With optB88-vdW, we obtain for monoclinic In2Te (C2/m) a density of states within about 0.2 eV of the Fermi energy of 0.398 states/eV per atom.

With MS-B86bl, we obtain for tetragonal ScNiAlN (100) (P4/nmm) (9.9 Å thick film) a density of states within about 0.2 eV of the Fermi energy of 0.489 states/eV per atom.

Calculations on a 2D sheet of rhombohedral Hf2VS6 (R-3) (2-layer-thick film) with r2SCAN+rVV10 yield a density of states within about 0.2 eV of the Fermi energy of 0.336 states/eV per atom, a spin polarization P close to the Fermi level of 98.21 % and a max. atomic spin moment ms of 1.177 Bohr magnetons.

Calculations on monoclinic PtPd2Ag6 (100) (C2/m) (8.4 Å thick film) with GGA-PBEsol yield a density of states within about 0.2 eV of the Fermi energy of 0.356 states/eV per atom.

Calculations on tetragonal Ti4CuZn (P4/mmm) with DFT-LDA yield a density of states within about 0.2 eV of the Fermi energy of 0.923 states/eV per atom.

With HSE, we obtain for the (100) surface of AuIn8 (I4/mmm) (14.7 Å film) a density of states within about 0.2 eV of the Fermi energy of 0.372 states/eV per atom.

With HSE, we obtain for monoclinic Ag2Te2Se (C2/m) a density of states within about 0.2 eV of the Fermi energy of 0.451 states/eV per atom.

Calculations on tetragonal Hf5Pd3 (110) (P4/mmm) (9.1 Å thick film) with r²SCAN yield a density of states within about 0.2 eV of the Fermi energy of 0.756 states/eV per atom.

Calculations on tetragonal Sr2Pd4As3 (100) (I-4m2) (6.4 Å thick film) with HSE (remark: doubtful) yield a density of states within about 0.2 eV of the Fermi energy of 0.354 states/eV per atom.

Calculations on tetragonal Mg6AgAl (100) (I4/mmm) (6.7 Å thick film) with r²SCAN yield a density of states within about 0.2 eV of the Fermi energy of 0.430 states/eV per atom.

Calculations on trigonal CoCu3Al6 (P3m1) with r²SCAN yield a density of states within about 0.2 eV of the Fermi energy of 0.175 states/eV per atom.

With mBEEF, we obtain for trigonal Mg2Pd3Sb (P-3m1) a density of states within about 0.2 eV of the Fermi energy of 0.347 states/eV per atom.

With rVV10, we obtain for triclinic HfZr2S3Te3 (P1) a density of states within about 0.2 eV of the Fermi energy of 0.148 states/eV per atom, a polycrystalline shear modulus in the Voigt-Reuss-Hill approximation of 17.59 GPa, a Young's modulus E in the Hill approximation of 44.46 GPa and a Poisson's ratio (Voigt–Reuss–Hill average) of 0.264.

With r²SCAN, we obtain for the (110) surface of Hf5Rh4Cu (P4/mmm) (9.2 Å film) a density of states within about 0.2 eV of the Fermi energy of 0.617 states/eV per atom.

Calculations on a (101)-cut slab of Sr6Sb3O2 (film thickness ~15 Å, plane indexed on the ordered lattice, N replacing the outermost O atoms) with GGA-PBEsol yield a density of states within about 0.2 eV of the Fermi energy of 0.788 states/eV per atom.

Calculations on tetragonal MgNbZn2 (110) (P4/mmm) (4.1 Å thick film) with r²SCAN (remark: doubtful) yield a density of states within about 0.2 eV of the Fermi energy of 0.598 states/eV per atom.